Calculated properties

Formula & Symmetry & System & Theory & Cleaving energy [J m⁻²] \\
\hline
ZrSnS4 & P2/m & sheet, 1 layer & MACE-MPA-0+D3(BJ) (machine-learned potential) & 0.4 \\
3R-molybdenum disulfide & R3m & 2D slab, thickness 1 layer & PBE+D3(BJ) & 0.5 \\